PBEsol+DMFT run on hexagonal MoS₂Se₂V in #187 finished: largest persistent d-electron local moment in the paramagnet = 0.539 μB, largest unscreened (instantaneous) d-shell local moment = 1.830 μB, mass enhancement m*/m = 1.449
PBEsol+DMFT run on VHf2SeS5 in Cm, at 2 GPa finished: largest persistent d-electron local moment in the paramagnet = 1.114 μB, largest unscreened (instantaneous) d-shell local moment = 1.965 μB, mass enhancement m*/m = 2.006
PBEsol+DMFT run on rhombohedral CoH₆Sn in #148 finished: largest persistent d-electron local moment in the paramagnet = 0.063 μB, largest unscreened (instantaneous) d-shell local moment = 1.202 μB, mass enhancement m*/m = 1.144
PBEsol+DMFT run on trigonal Nb₂Re₇ in #164 finished: largest persistent d-electron local moment in the paramagnet = 0.077 μB, largest unscreened (instantaneous) d-shell local moment = 1.676 μB, mass enhancement m*/m = 1.013
PBEsol+DMFT run on tetragonal GaTiZnZr in #119, -3.6% equibiaxial strain in (001) finished: largest persistent d-electron local moment in the paramagnet = 0.288 μB, largest unscreened (instantaneous) d-shell local moment = 1.674 μB, mass enhancement m*/m = 1.170
PBEsol+DMFT run on tetragonal ordered Cr₄In₀.₅Ga₀.₅ in #83, [110]–[001] shear strain: +1.5% finished: largest persistent d-electron local moment in the paramagnet = 0.227 μB, largest unscreened (instantaneous) d-shell local moment = 2.017 μB, mass enhancement m*/m = 1.338
PBEsol+DMFT run on orthorhombic AgAl₆Co₅ in #65 finished: largest persistent d-electron local moment in the paramagnet = 0.325 μB, largest unscreened (instantaneous) d-shell local moment = 1.352 μB, mass enhancement m*/m = 1.605
PBEsol+DMFT run on CuAlF6 in P3 finished: largest persistent d-electron local moment in the paramagnet = 1.802 μB, largest unscreened (instantaneous) d-shell local moment = 1.849 μB
PBEsol+DMFT run on tetragonal GeMnZr in #139, +2.25% strain applied along the [001] axis finished: largest persistent d-electron local moment in the paramagnet = 2.201 μB, largest unscreened (instantaneous) d-shell local moment = 2.805 μB
PBEsol+DMFT run on triclinic CrCu₄ in #2 (remark: not the ground state) finished: largest persistent d-electron local moment in the paramagnet = 3.848 μB, largest unscreened (instantaneous) d-shell local moment = 4.009 μB
PBEsol+DMFT run on cubic CuInMn₂ in #216 finished: largest persistent d-electron local moment in the paramagnet = 3.391 μB, largest unscreened (instantaneous) d-shell local moment = 3.570 μB
PBEsol+DMFT run on NiSnBiSb in Pm finished: largest persistent d-electron local moment in the paramagnet = 0.089 μB, largest unscreened (instantaneous) d-shell local moment = 0.971 μB, mass enhancement m*/m = 1.217